formula  system  functional  remark  result
bare (0001) face of ruthenium  reaction [C4H10O3P]H* + Hf(NMe2)4 → [C4H10O3P]Hf(NMe2)3* + HNMe2 (Hf(NMe2)4 = tetrakis(dimethylamido)hafnium) at a full inhibitor layer of butylphosphonic acid (bound by BuPO3H2 → PC4H10O3* + ½ H2; 5.7 per nm²), less one molecule per cell,, at a gas pressure of 10 Pa, in a 1.57 nm² simulation cell  transition-state theory on rev-vdW-DF2//r²SCAN+rVV10  not checked against measurements; a chelated product may be lower; a lower path may exist; a product has no bond to the surface, and might desorb; an inhibitor lifts off the surface, over an unknown barrier; from a constrained structure, not a true saddle; the reference layer relaxed to a lower form; the separated products may be too high; with estimated vibrations  log10 of the net rate per site in s⁻¹, ignoring competing reactions (150 °C) -11.8; log10 of the net rate per site in s⁻¹, ignoring competing reactions (250 °C) -10.9; log10 of the net rate per site in s⁻¹, ignoring competing reactions (350 °C) -10.2
a-SiO2 (4.1 OH/nm²)  reaction O-[C5H13O2Si]* + Hf(OtBu)4 → O-Hf(OtBu)3* + [C5H13O2Si]OtBu (Hf(OtBu)4 = tetrakis(tert-butoxo)hafnium) at a full inhibitor layer of trimethoxy(propyl)silane (bound by Si(nPr)(OMe)3 + H* → SiC5H13O2* + CH4O; 2.8 per nm²), less one molecule per cell,, at a gas pressure of 10 Pa, in a 1.45 nm² simulation cell  transition-state theory on HSE06-D3(BJ)//r²SCAN+rVV10  not checked against measurements; an unconfirmed saddle; crowded by its periodic images; one patch of a glass that a learned potential made; the separated products may be too high; the slab has a lower form; with estimated vibrations  log10 of the net rate per site in s⁻¹, ignoring competing reactions (150 °C) -30.0; log10 of the net rate per site in s⁻¹, ignoring competing reactions (250 °C) -26.0; log10 of the net rate per site in s⁻¹, ignoring competing reactions (350 °C) -23.3
amorphous Si3N4 with surface densities of 4.3 NH2 and 4.3 NH per nm²  reaction Mo(CO)6 → Mo(CO)5* + CO at a full inhibitor layer of HCOOH (bound by HCOOH + NH2* → CHO2* + NH3; 4.3 per nm²), less one molecule per cell,, at a gas pressure of 10 Pa, in a 1.16 nm² simulation cell  transition-state theory on optB88-vdW//r²SCAN+rVV10  not checked against measurements; its edge-sharing tetrahedra may be unusually reactive; one patch of a glass that a learned potential made; the slab has a lower form; with estimated vibrations  log10 of the net rate per site in s⁻¹, ignoring competing reactions (150 °C) -6.9; log10 of the net rate per site in s⁻¹, ignoring competing reactions (250 °C) -5.5; log10 of the net rate per site in s⁻¹, ignoring competing reactions (350 °C) -4.6
a-Al2O3 (7.2 OH/nm²)  reaction HfI4 → HfI3* + I*, at a gas pressure of 10 Pa, in a 1.11 nm² simulation cell  transition-state theory on HSE06-D3(BJ)//r²SCAN+rVV10  r2SCAN+rVV10 missed its lab check on sticking probabilities; includes a surface proton's move; one patch of a glass that a learned potential made; other bonds change too; the product can fall back, so it assumes a further step that takes 1 s; the slab has a lower form  log10 of the net rate per site in s⁻¹, ignoring competing reactions (150 °C) -2.7; log10 of the net rate per site in s⁻¹, ignoring competing reactions (250 °C) -2.2; log10 of the net rate per site in s⁻¹, ignoring competing reactions (350 °C) -1.9; log10 of the net rate per site in s⁻¹, ignoring competing reactions (450 °C) -1.6
a-HfO2 (6.7 OH/nm²)  reaction O-H* + Hf(NMe2)4 → O-Hf(NMe2)3* + HNMe2 (Hf(NMe2)4 = tetrakis(dimethylamido)hafnium) at a full inhibitor layer of trichloro(propyl)silane (bound by Si(nPr)Cl3 + H* → SiC3H7Cl2* + HCl; 2.5 per nm²), less one molecule per cell,, at a gas pressure of 10 Pa, in a 1.19 nm² simulation cell  transition-state theory on r²SCAN+rVV10  not checked against measurements; a surface atom is drawn up, over an unknown barrier; from a constrained structure, not a true saddle; one patch of a glass that a learned potential made; the top may be a constrained point on the way into the layer; with estimated vibrations  log10 of the net rate per site in s⁻¹, ignoring competing reactions (150 °C) -8.6; log10 of the net rate per site in s⁻¹, ignoring competing reactions (250 °C) -8.0; log10 of the net rate per site in s⁻¹, ignoring competing reactions (350 °C) -7.6
bare (110) face of tungsten  reaction MoCl5 → MoCl4* + Cl* at a full inhibitor layer of trimethylamine (bound by NMe3 → C3H8N* + ½ H2; 3.4 per nm²), at a gas pressure of 10 Pa, in a 1.48 nm² simulation cell  transition-state theory on optB88-vdW//r²SCAN+rVV10  not checked against measurements; the product can fall back, so it assumes a further step that takes 1 s; with estimated vibrations  log10 of the net rate per site in s⁻¹, ignoring competing reactions (250 °C) -2.4; log10 of the net rate per site in s⁻¹, ignoring competing reactions (400 °C) -1.7; log10 of the net rate per site in s⁻¹, ignoring competing reactions (550 °C) -1.2